DFT results

Formula	Symmetry	System	Method	Result
tetragonal LaLuZrGa$_{2}$	I$\bar{4}$m2	at 4 GPa	DFT-r2SCAN	atomic volume 23.6 Å³ per atom
triclinic RbGaBr$_{2}$Cl	P$\bar{1}$	-	DFT-r2SCAN	highest phonon frequency at q = 0 for the cell used in the calculation 343.0 cm⁻¹; ΔH$_{mix}$ relative to RbGaCl$_{3}$ (C2/m) and RbGaBr$_{3}$ (C2/m) -0.680 meV per atom